r2SCAN+rVV10 gives the reaction Ge-H* + ZrCp(NMe2)3 → Ge-NMe2* + ZrH(C5H5)(NMe2)2 (ligand's swap with surface hydrogen) on Ge(100)-(2×1), with one H on each dimer atom (1.28 nm² cell) a length of the new Ge-N bond in the product of 1.86 Å.